Simulation summary

tetragonal La6Sn3N2 (I4/mmm) was studied in hybrid DFT (HSE06), where its computed band gap including spin-orbit coupling equals 0.00 eV.
Within DFT (r2SCAN), tetragonal Ca2Pt3GeSi4 (P-4m2) is found to have a computed band gap including spin-orbit coupling of 0.00 eV.
Within r²SCAN+rVV10, monoclinic Ag3AuI8 (C2/m) is found to have a computed band gap including spin-orbit coupling of 0.00 eV.
Within DFT (r2SCAN), cubic Rh3Sb (Pm-3m) is found to have a computed band gap including spin-orbit coupling of 0.00 eV.
Within DFT (r2SCAN), tetragonal Sr2Pd3GaSb4 (P-4m2) is found to have a computed band gap including spin-orbit coupling of 0.00 eV.
Within r²SCAN+rVV10, monoclinic BiHgN (C2/m) is found to have a computed band gap including spin-orbit coupling of 0.00 eV.
Within DFT (r2SCAN), tetragonal HfTiCu2Ge4 (P4mm) is found to have a computed band gap including spin-orbit coupling of 0.00 eV.
Within hybrid DFT (HSE06), Rb3K4AgF8 (C2/m) is found to have a computed band gap including spin-orbit coupling of 5.22 eV.